DFT results

trigonal Al$_{3}$Mg [P3m1]
functional: r²SCAN
elastic shear modulus: 25 GPa
E: 67 GPa

cubic C$_{15}$NSi$_{16}$ [I$\bar{4}$3m]
functional: r²SCAN
elastic shear modulus: 187 GPa
E: 441 GPa

tetragonal LaNiP$_{2}$Ru [I$\bar{4}$m2]
functional: r²SCAN
elastic shear modulus: 43 GPa
E: 114 GPa

triclinic Ge$_{2}$O$_{13}$W$_{3}$ [P1]
functional: r²SCAN
elastic shear modulus: 28 GPa
E: 69 GPa

V6Si2O13 [P-1]
functional: r²SCAN+U
elastic shear modulus: 73 GPa
E: 193 GPa

monoclinic lithium metasilicate (Li$_{2}$SiO$_{3}$) [C2/m]
functional: r²SCAN
elastic shear modulus: 118 GPa
E: 280 GPa

trigonal Ca$_{5}$Na$_{2}$S$_{8}$Si$_{4}$ [P$\bar{3}$m1]
functional: r²SCAN+rVV10
elastic shear modulus: 33 GPa
E: 83 GPa

cubic AgLi$_{2}$Sb [F$\bar{4}$3m]
functional: r²SCAN
elastic shear modulus: 24 GPa
E: 63 GPa

orthorhombic Ca$_{2}$NiS [Cmcm]
functional: r²SCAN
elastic shear modulus: 32 GPa
E: 79 GPa

hexagonal Ga$_{2}$PtTe$_{7}$V$_{2}$ [P6$_{3}$/mmc]
functional: r²SCAN+D4
elastic shear modulus: 20 GPa
E: 50 GPa

tetragonal In$_{2}$N$_{7}$P$_{3}$ [P$\bar{4}$2$_{1}$m]
functional: r²SCAN
elastic shear modulus: 86 GPa
E: 226 GPa

tetragonal O$_{32}$Sr$_{2}$Th$_{5}$V$_{8}$ [P$\bar{4}$]
functional: r²SCAN
elastic shear modulus: 49 GPa
E: 131 GPa

Na2YScSe4 [R-3m]
functional: r²SCAN
elastic shear modulus: 30 GPa
E: 73 GPa

rhombohedral CaNi$_{3}$O$_{7}$ [R$\bar{3}$]
functional: r²SCAN+U
elastic shear modulus: 50 GPa
E: 130 GPa

BeIn2S4 [Fd-3m]
functional: r²SCAN
elastic shear modulus: 41 GPa
E: 106 GPa

rhombohedral Sc$_{4}$Zr$_{5}$ [R$\bar{3}$m]
functional: r²SCAN
elastic shear modulus: 40 GPa
E: 102 GPa

trigonal InSb$_{2}$Se$_{4}$Te$_{2}$Tl$_{3}$ [P$\bar{3}$m1]
functional: r²SCAN
elastic shear modulus: 19 GPa
E: 50 GPa

rhombohedral Be$_{3}$F$_{3}$O$_{3}$Y [R3]
functional: r²SCAN
elastic shear modulus: 72 GPa
E: 182 GPa

triclinic Ca$_{8}$Cr$_{3}$IrO$_{24}$V$_{4}$ [P$\bar{1}$]
functional: r²SCAN+U
elastic shear modulus: 100 GPa
E: 256 GPa

rhombohedral Al$_{2}$CN$_{2}$W [R3m]
functional: r²SCAN
elastic shear modulus: 126 GPa
E: 323 GPa

Lu2AsTe [P63/mmc]
functional: r²SCAN+rVV10
elastic shear modulus: 53 GPa
E: 132 GPa

trigonal molybdenum sulfide selenide (MoSeS) [P$\bar{3}$m1]
functional: r²SCAN+D4
elastic shear modulus: 35 GPa
E: 86 GPa

rhombohedral Ge$_{3}$MgSe$_{4}$ [R3m]
functional: r²SCAN+rVV10
elastic shear modulus: 33 GPa
E: 80 GPa

orthorhombic AlInMgS$_{4}$ [Imma]
functional: r²SCAN+rVV10
elastic shear modulus: 40 GPa
E: 104 GPa